Formula & Symmetry & Case & Theory & Workfunction [eV] \\
\hline
SrMg4Ga2 & Cmmm & (100) facet, t_film = 4.5 Å & HISS & 3.0 \\
SrRhGa & P4/nmm & (101) facet, t_film = 11.2 Å & r2SCAN meta-GGA & 3.8 \\
RuCo3 & P-6m2 & (11-20) facet, t_film = 5.1 Å & GGA-PBEsol & 4.6 \\
Ti2PtAgAl2 & P-6m2 & (11-20) facet, t_film = 4.4 Å & HSE06 hybrid DFT & 4.5 \\